DFT results

At the hybrid DFT (HSE06) level, Sn5SiC2 (Pm, monoclinic) shows a DOS within ~0.4 eV of EF of 0.200 states/eV per atom.
According to BEEF-vdW, TiIr2In (I4/mmm, tetragonal) has a DOS within ~0.4 eV of EF of 0.320 states/eV per atom.
According to hybrid DFT (HSE06), the (110) surface of Co2ZnSi (P4/mmm) (11.4 Å film) has a DOS within ~0.2 eV of EF of 0.306 states/eV per atom.
According to r2SCAN+rVV10, the (100) surface of MgRh2Ni (I-4m2) (3.7 Å film) has a DOS within ~0.2 eV of EF of 1.438 states/eV per atom.
At the DFT (r2SCAN) level, the (010) Y5SiSe5 surface (C2/m, monoclinic) (t_film = 8.5 Å) shows a DOS within ~0.2 eV of EF of 0.331 states/eV per atom.
At the hybrid DFT (HSE06) level, the (101) surface of MgMn2Rh3 (P4/mmm) (11.4 Å film) shows a WF of 3.80 eV.
At the optB88-vdW level, Mn substituting for Co in CaCo2BP (I4mm) (1 in 10) shows a DOS within ~0.4 eV of EF of 0.486 states/eV per atom.
At the DFT (PBEsol) level, W_Ti (site 3 of 3) in Ti3PtSi4 (Pm, monoclinic) (1/12 substitution) shows a substitution energy E_sub of 1.58 eV.